We ran HSE06 (partly with r2SCAN force constants) + T-matrix and Boltzmann transport on a substitutional C impurity at the Ga site (C_Ga) in 3C-gallium(III) phosphide (defect charge -1, C in a relaxed off-site position, scattering by free carriers excluded, 1e20 defects per cm³, at 300 K within the RTA) (remark: the same calculation in r2SCAN missed its lab check on dopants that give free carriers; the defect's scattering is probably a little low; from a small supercell, whose images affect the defect strongly) and found that its upper cutoff frequency for 50% of the cumulative phonon thermal conductivity is 1.5 THz and its phonon MFP at 50% thermal conductivity accumulation is 620 nm.

When a Si atom (bonded to 2 F, and to O of the surface) of intact adsorbed SiF2 on amorphous SiO2 with 4.1 OH groups/nm² (adsorbate coverage of 0.69 per nm²) is calculated with HSE06 ΔSCF on r2SCAN+rVV10 geometries (remark: its lab check passed, but had no case like this; one small patch, and a learned potential made the glass; the surface is metastable, as it has a lower form; at best metastable, as a reacted form is lower), the Si 2p3/2 core-electron binding energy (CEBE) from the adsorbate-free substrate's vacuum level on a scale anchored to one measured line is 108.12 eV and the Si 2p3/2 chemical shift referenced to the substrate's own Si 2p3/2 line is -0.79 eV.

We ran HSE06 on r2SCAN geometries on a Ga atom (bonded to 4 O at 1.83 to 1.90 Å) in a-InGaZnO4 (low density, 4.75 g/cc) (sample 7, generated by quenching, no defect introduced) (remark: such values missed their lab check; a learned potential made the glass) and found that its ⁷¹Ga quadrupolar coupling constant C_Q is -19.0 MHz.

We ran r2SCAN on r2SCAN+rVV10 cells on amorphous SiO2 with one OH group to six Si (remark: the glass is a bond-switching model) and found that its static dielectric constant is 3.94 and its electronic dielectric constant is 2.13.

We ran rev-vdW-DF2 on the transition state for diffusion of N into the Rh(111) surface (the most weakly bound atom of an adsorbed layer of 5.3 N atoms/nm² (3 per cell), with the others left on the surface, between its most stable site on the surface and that up to 2.15 Å deep) and found that its lower of the two N vibrational frequencies perpendicular to the path (host atoms fixed) is 552 cm-1 and its higher of the two N vibrational frequencies perpendicular to the path (host atoms fixed) is 805 cm-1.

When Al0.83Sc0.17N:Y (12.5 cat%), layered hexagonal structure with the layers fixed flat (relaxed lattice parameters and positions (zero stress), one Al34Sc8Y6N48 SQS, no configurational averaging) is calculated with r2SCAN+rVV10 (remark: not checked against measurements), the unit-cell dimension a is 3.448 angstrom and the lattice parameter c is 4.353 angstrom.

We ran harmonic transition-state theory on r2SCAN+rVV10//rev-vdW-DF2 on the reaction MoO2Br2* + SiI3* → MoO2Br* + SiBrI3* on Si-terminated tetragonal MoSi2(112) (remark: the same calculation in rev-vdW-DF2 missed its lab check on barriers; the surface itself rearranges; further bonds break past the saddle) and found that its log10(k_rev/s⁻¹) at 300 °C, per site at unit coverages is 11.0.

When Gd-doped, O-deficient tetragonal Hf0.5Zr0.5O2 (P42/nmc) with Gd on 6.25% of cation sites and compensating vacancies on 1.56% of O sites (epitaxial constraint: polar phase (111), biaxial strain +2%, orientation of lowest energy for this phase, 1 SQS, Hf15Zr15Gd2O63) is calculated with r2SCAN+rVV10 (remark: the tetragonal cell is distorted, and is tetragonal only on average), the volume per cation is 34.35 Å^3 and the average in-plane stress (positive = tensile, negative = compressive) is 2.4 GPa.

We ran ωB97M-V//PBE0-D3(BJ) on the gas-phase reaction Y(Me-amd)3 → Y(Me-amd)2 + Me-amd (Me-amd: N,N'-dimethylacetamidinato) (remark: not checked against measurements) and found that its ΔH_diss(298 K) of the bond is 483.8 kJ/mol, its Gibbs free energy change of the reaction at 298 K and 1 bar is 427 kJ/mol, its Gibbs free energy change of the reaction at 500 K and 1 bar is 386 kJ/mol and its Gibbs free energy change of the reaction at 700 K and 1 bar is 345 kJ/mol.

When Y3Ni6Al2 (space group Im-3m) (r2SCAN structure) is calculated with DFT (PBEsol), the ρλ at constant λ is 25.8 ×10⁻¹⁶ Ω m².

When a pair of neutral Ba and Pt atoms in vacuum (pair potential normalized to the Coulomb repulsion of the bare nuclei, lowest electronic state obtained) is calculated with scalar-relativistic r2SCAN (remark: not checked against measurements; lacks spin-orbit coupling, which matters here), the screening function of the repulsive pair potential at 1.2 Å is 0.00250, the screening function of the repulsive pair potential at 1.3 Å is 0.00168, the screening function of the repulsive pair potential at 1.4 Å is 0.00111, the screening function of the repulsive pair potential at 1.5 Å is 0.000713, the screening function of the repulsive pair potential at 1.6 Å is 0.000428 and the screening function of the repulsive pair potential at 1.8 Å is 8.36e-05.

When polar o-Hf0.5Zr0.5O2 co-doped with cation-site Al (12.5%) and anion-site F (6.25%) (zero external stress, single Hf14Zr14Al4O60F4 SQS cell, concerted ferroelectric switching via tetragonal geometry) is calculated with r2SCAN+rVV10 (remark: a more distorted form of the stress-free polar phase is lower; the tetragonal structure is distorted), the volume per cation site at the transition state is 33.51 Å^3 and the calculated band-gap energy (at the transition state) is 4.65 eV.

We ran RPBE on r2SCAN geometries on Zn migration by the vacancy mechanism in TiSi2 (space group Fddd) (on Si's site, paired with a vacancy of Si, axes a < b < c) (remark: not checked against measurements; activation energies built on it missed their lab check) and found that its migration barrier within the (001) plane is 0.84 eV, its upper bound on the migration barrier for three-dimensional diffusion is 0.85 eV and its highest saddle-point energy for solute jumps, relative to the most stable solute–vacancy pair is 0.80 eV.

When a pair of neutral Al and I atoms in vacuum (lowest-energy state found, zero impact parameter, as a function of c.m. collision energy) is calculated with scalar-relativistic ωB97M-V (remark: not checked against measurements), the minimum approach distance at an energy of 1 eV is 1.865 angstrom, the minimum approach distance at an energy of 3 eV is 1.788 angstrom, the minimum approach distance at an energy of 10 eV is 1.617 angstrom, the minimum approach distance at an energy of 30 eV is 1.374 angstrom, the minimum approach distance at an energy of 100 eV is 1.051 angstrom and the minimum approach distance at an energy of 300 eV is 0.796 angstrom.

When a surface Rh vacancy on Al/Rh-terminated RhAl(211) (CsCl structure) (unreconstructed) is calculated with DFT (r2SCAN) (remark: this method missed its lab check on pure metals' adatoms; uses lower magnetic states in which it wasn't relaxed; this ideal face wouldn't be stable in equilibrium), the migration energy barrier in the [01-1] direction is 2.45 eV and the migration barrier perpendicular to [01-1] is 3.11 eV.

When the gas-phase dissociative electron attachment e⁻ + BCl2(OtBu) → BCl(OtBu) + Cl⁻ is calculated with B2GP-PLYP-D3(BJ)//ωB97X-D3(BJ) (remark: not checked against measurements), the reaction threshold energy from thermochemistry at 0 K is 1.49 eV.